Calculated properties

Formula, Space group, System, Method, Remark, Result
cubic yttrium sesquioxide, -, "point defect Be_Y, at the 8a Wyckoff position with 6 O nearest neighbours, average distance 2.28 Å", G₀W₀@r²SCAN + r²SCAN relaxation energies, the host's gap may be too narrow; the carriers probably lie mostly on the host's atoms; not converged with the cell's size; not checked against measurements, charge-state transition level (3+/2+) referenced to the VBM 1.21 eV
reaction Ru(CH2CHCH2)2(cod)* → Ru(cyclo[CCH2CH2CHCHCH2CH2CH])(CH2CHCH2)2* + H* on Ru(0001), -, "cod: 1,5-cyclooctadiene", RPBE//rev-vdW-DF2, "it probably has a faster way to split; the reactant is unbound in this method, so this means little", "forward barrier Ea,fwd, referenced to the adsorbed reactant 1.20 eV"
the gas-phase ion-pair formation e⁻ + GeCl(OH) → GeCl⁺ + OH⁻ + e⁻, -, -, CCSD(T)//ωB97X-D3(BJ), not checked against measurements, 0 K thermochemical limit for the reaction 10.08 eV
amorphous InGaZnO_x (In/Ga/Zn molar ratio 1/2/1), -, "Ga atom (bonded to 5 O; to 4 O without the defect; 2.43 Å from the defect) at interstitial H (charge -1; as a hydroxyl; nearest metals Ga at 2.4 Å, In at 2.5 Å, Ga at 3.0 Å, In at 3.3 Å and Ga at 3.3 Å)", r2SCAN meta-GGA, "such values missed their lab check; a learned potential made the glass; metals trap two of the electrons, and in HSE06 such forms are almost never as stable as charge +1; includes a lasting rearrangement of the glass", NQCC C_Q for Ga-71 -9.0 MHz; electric-field-gradient (EFG) asymmetry η 0.67
diamond (carbon), -, "nearest-neighbor V_C–V_C pair, global-minimum configuration found for each charge state", r2SCAN meta-GGA, the spin is unsure, "V_rel (q = 0) 0.0 Å^3; (dE_f/dε_∥)_min over orientations, (001) biaxial strain, tension positive, q = 0 -108 meV/%; upper bound over defect orientations of the formation energy change per unit tensile biaxial strain in the (001) plane, defect charge 0 56 meV/%; strain derivative of the defect formation energy for uniaxial stress along [110] (tensile strain positive), charge state 0, minimum over defect orientations -109 meV/%; dE_f/dε for uniaxial stress ∥ [110] (ε > 0 in tension, q = 0, max. over orientations) 70 meV/%"
YAG (yttrium aluminium garnet), Ia-3d, "point defect Sn_Al, at the 16a Wyckoff position with 6 O nearest neighbours, average distance 1.92 Å", HSE06 hybrid DFT, this method missed its lab check, highest thermodynamically stable charge state 1 e; lowest charge state that is stable -1 e
gaseous Cu(acac)2, -, acac: acetylacetonato, PBE0-D3(BJ), -, "R(Cu-O), central atom-ligand 1.911 angstrom; IAO charge on the central Cu 1.28 e; QTAIM atomic charge q(Cu) at the central atom 1.25 e"
InGaZnO4 (amorphous), -, "In atom (bonded to 4 O and 1 H; to 6 O without the defect; 1.91 Å from the defect) at an O vacancy holding one H (charge -1; as H on metal; the missing O was bonded to 3 In and 1 Zn; nearest metals In at 2.1 Å, Zn at 2.3 Å, In at 2.5 Å, In at 2.8 Å and Ga at 3.0 Å)", r2SCAN meta-GGA, "such values missed their lab check, which had only other elements; a learned potential made the glass; it may ionize in a larger cell; metals trap two of the electrons, and in HSE06 such forms are almost never as stable as charge +1; includes a lasting rearrangement of the glass; the sign means little, as η is near 1", C_Q(¹¹⁵In) -246 MHz; electric-field-gradient (EFG) asymmetry η 0.95
α-quartz SiO2(0001) with a geminal silanol density of 9.7 nm⁻², -, "etch step (*O)SiCl3 + HF(g) → *OH + SiCl3F(g) (HF breaking the last Si-O back bond; once the site has reacted with 1 HCl), cell area 1.44 nm²", HSE06-D3(BJ)//r²SCAN+rVV10 with a CCSD(T) cluster correction, not checked against measurements, "adsorption energy ΔE_ads of the unreacted species (more negative = more strongly bound) -0.40 eV; ΔE_rxn with reactants and products at infinite separation -0.39 eV; reaction energy ΔEr (free reactants to adsorbed products, desorption excluded) -0.87 eV; energy required to desorb the volatile reaction product 0.48 eV"
otherwise unpassivated Si(001)-(2×1), -, "reaction SiH2Cl* → SiH2* + Cl* (decomposition of an adsorbed fragment; the group's Cl moves to a surface Si atom that is three or more bonds from its site, and its Si atom bonds to a surface Si atom that is two bonds from its site) at the two atoms of one dimer (Si-SiH2Cl and Ge-Cl), 2.36 nm² supercell", r²SCAN+rVV10, "this method missed its lab check on barriers; a lower path may exist; a state with two lone dangling bonds may have a lower, spin-polarized form", activation energy 0.62 eV; backward reaction barrier 1.29 eV
"SiMe3Cl adsorbed on Si(100)-(2×1), with one H on each dimer atom", -, "coverage 0.85 per nm², intact", r²SCAN+rVV10, not checked against measurements, "electronic adsorption energy ΔE_ads, exothermic negative -0.30 eV"
added Mo atom in a-Cu50Ta50, -, "starting positions at the largest voids, after relaxation, mean over sites", r2SCAN meta-GGA, a learned potential made the glass, "q_Bader(Mo) at the lowest-barrier saddle point -0.09 e; atomic volume of Mo from Bader analysis, saddle point of the easiest hop 16.6 Å^3; magnetic moment of Mo at the saddle point of the jump with the lowest migration barrier 0.0 Bohr magnetons; distance from Mo to its nearest atom at the easiest hop's saddle 2.45 angstrom"
reaction dmap* → CH3N(CH2)CH2CH(CH3)O* + H* on δ-Ni2Si(100), -, dmap: 1-dimethylamino-2-propoxide, non-spin-polarized r²SCAN+rVV10//rev-vdW-DF2, the same calculation in rev-vdW-DF2 missed its lab check; these minima needn't be the lowest, "Ea,fwd (from the adjacent pre-TS minimum) 1.085 eV; intrinsic reverse barrier from the local minimum adjoining the transition state on the product side 0.275 eV"
HF2⁻-mediated Ga–O bond cleavage in the Ga(OH)2(H2O)-OSi(OH)3 cluster model of gallium silicate in aqueous solution, -, "3 additional explicit water molecules, 1 M etchant, pathway in which the metal first binds the incoming group", ωB97M-V/C-PCM//B3LYP-D4, "this method missed its lab check; includes the metal's uptake of water; the metal may hold too few waters; forms with a further bridge, which can be much lower, were left out", "relative Gibbs energy of IM3 (bond unbroken, new non-aqua ligand on the metal center, separated reactants = 0, 25 °C) -46.2 kJ mol⁻¹; G_rel of the 4th TS (Ga–O bond-breaking step, 25 °C, separated reactants as reference) -38.0 kJ mol⁻¹; G_rel of the product complex (25 °C, reference: infinitely separated reactants) -41.7 kJ mol⁻¹"
O vacancy decorated with 2 Cl atoms near the amorphous HfO2/amorphous In2O3 interface, -, distance from interface 1 into the amorphous In2O3: 0.6 Å, r2SCAN meta-GGA, one site in one model; a lower structure may be missing; not checked against measurements, "Eb relative to 2 free Cl atoms (positive if bound), at fixed charge q = +2 2.12 eV; energy required to remove 2 Cl as free atoms, with EF at the VBM of amorphous In2O3 2.12 eV"
clean monoclinic HfO2(-111) surface, -, "band of the rock of CH3 bonded to N (the 2nd highest in wavenumber of 3 such; 3 modes per cell) at the reacting site after the step SiMe3(NMe2) → SiMe3* + NMe2*, 1.3 nm² surface cell", DFT (PBEsol), not checked against measurements; the product may have lower forms, infrared intensity per cell for polarization perpendicular to the surface 3.0 km/mol
"H2S/monoclinic ZrO2(001) adsorption system, bare surface", -, "molecular adsorption, coverage 0.93 nm⁻²", r²SCAN+rVV10, "the surface is metastable, as it has a lower form; at best metastable, as a reacted form is lower in r2SCAN+rVV10", "shortest S_ads–Zr_surf bond distance 2.80 angstrom; S-H(ads)···O hydrogen bond length (shortest, H···O) 1.92 angstrom; largest S-H bond length change upon adsorption 0.030 angstrom"
gas-phase reaction BiI3 + H2O → BiI2(OH) + HI, -, -, r²SCAN-D4//ωB97M-V, not checked against measurements; the saddle lies below the separated products; the barrier from the reactants' complex may be much higher, one-step activation enthalpy at 298 K relative to the separated reactants 62.7 kJ mol⁻¹
clean GaN(10-10), -, "band of the N-H stretch of NH bonded to three Ga (one mode per cell) at the reacting site after the step H2O(g) → OH* + H* (at two bonded surface atoms (bare Ga and bare N)), 1.3 nm² surface cell", DFT (PBEsol), the product may have lower forms, mean internuclear distance r of the bonds taking part in the stretch 1.031 angstrom
2H-WSe2, P63/mmc, interstitial B, r²SCAN+rVV10 with HSE06 band edges, a lower state may be missing; a charge may not be stable; such peaks were too low in GaN, emission peak energy for radiative hole capture in charge state -1 0.58 eV
ZrO2 in the polar orthorhombic Pca2_1 structure with Ta replacing 12.5% of the cations and 3.12% of the cation sites left empty for charge compensation, -, "cell relaxed to zero stress, single Zr27Ta4O64 SQS, all units switched together via the tetragonal structure", r²SCAN+rVV10, -, transition-state cell volume normalised by the number of cation sites 33.79 Å^3; calculated bandgap (at the transition state) 4.04 eV
[Ta(NCS)(OH)4(H2O)](aq), -, "distorted octahedral, singlet, ligand bound by 1 N; ligand, in any protonation state: thiocyanate", B3LYP-D4/C-PCM with no outer waters, -, Ta–N(ligand) distance 2.156 angstrom; length of the shortest Ta–OH bond 1.913 angstrom; max. tantalum–hydroxide bond length r(Ta–OH) 1.942 angstrom; Ta–O(water) bond distance 2.289 angstrom
Mg(OH)(H2O)5⁺ (aq), -, "octahedral, S = 0", B3LYP-D4/C-PCM with 12 explicit outer waters, -, average Mg–OH bond length 2.035 angstrom; mean bond length ⟨Mg–Ow⟩ 2.129 angstrom; average number of H-bonds donated to outer-shell waters 10.3; average number of hydrogen bonds accepted from outer-sphere water molecules 5.7
SiH2I* dissociation to SiHI* + H* at the (110) surface of molybdenum, -, -, rev-vdW-DF2, this method missed its lab check, "forward barrier Ea,fwd, referenced to the adsorbed reactant 0.11 eV"
gas-phase dipolar dissociation e⁻ + FeI2(CO)2 → FeI2(CO)⁻ + CO⁺ + e⁻, -, -, B2GP-PLYP-D3(BJ)//ωB97X-D3(BJ), not checked against measurements; a ground state's spin is unsure; spin-contaminated, 0 K thermochemical limit for the reaction 11.60 eV
As_Si at the (113) twin boundary in C54 TiSi2, -, "one solute per 0.72 nm² of boundary, lattice parameters ordered a < b < c", r2SCAN meta-GGA, not checked against measurements; the fracture surfaces are metastable, "free-surface minus interface segregation energy per solute atom (Rice-Wang, negative = embrittling), with the most stable site on either fracture surface -1.03 eV; Δ(2γ_int), solute at its most stable site on either fracture surface -0.23 J/m^2; fracture-surface segregation energy, lowest over the sites of both surfaces, relative to substitutional solute in bulk TiSi2 (negative = attractive) -1.23 eV"
orthorhombic diantimony triselenide, Pnma, "point defect H_Se, 4c Wyckoff site, 3 Sb neighbors, mean distance 2.87 Å", DD-RSH-CAM, this method missed its lab check, highest thermodynamically stable charge state 1 e; lowest charge state that is stable -1 e
beta-Si3N4, P63/m, "Zr on Si's site, net spin 0 μB at charge 0 and 1 μB at charge -1", r2SCAN meta-GGA, such values missed their lab check, emission linewidth at 0 K for hole capture by the -1 charge state 0.58 eV
amorphous Al2O3 with 7.2 OH per nm², -, "reaction O-H* + MoCl5 → O-MoCl4* + HCl at a full inhibitor layer of phenol (bound by phenol + OH* → C6H5O* + H2O; 3.6 per nm²), less one molecule per cell,, 1.11 nm² cell, gas at 10 Pa", transition-state theory on optB88-vdW//r²SCAN+rVV10, not checked against measurements; one patch of a glass that a learned potential made; the slab has a lower form; with estimated vibrations, base-10 logarithm of the unimolecular rate constant from the adsorbed state in s⁻¹ at 400 °C 6.0
"hexagonal AlN (layered, basal planes fixed flat) with 18.8% Zn cation-site occupancy and a compensating N-site vacancy fraction of 6.25%", -, "cell and ions relaxed to zero stress, single Al39Zn9N45 SQS cell", HSE06 on r²SCAN+rVV10 geometries, not checked against measurements, energy relative to the wurtzite-type (B4) structure 174.8 meV per formula unit
polar o-HfO2 with 9.38% of the cations replaced by Ba and 4.69% of the O sites left vacant as compensation, -, "unstressed, a single quasi-random Hf29Ba3O61 supercell, uniform P reversal in which polar and spacer layers trade places", r²SCAN+rVV10, not checked against measurements; a more distorted form of the stress-free polar phase is lower; includes an atom's hop to another site, E_reversed − E_initial (dopants fixed in place) 13.9 meV per formula unit; half of the polarisation reversal 2P_s along the c-axis 42.8 μC cm⁻²
free-standing 2H-MoSe2 monolayer with Nb at the Mo site, -, -, HSE06 hybrid DFT, depends on the cell's size; such values missed their lab check, charge-state transition level (+/0) referenced to the VBM -0.23 eV; charge-state transition level (+/0) under the CBM 2.21 eV; position of the +1/0 defect transition level relative to E_vac -5.95 eV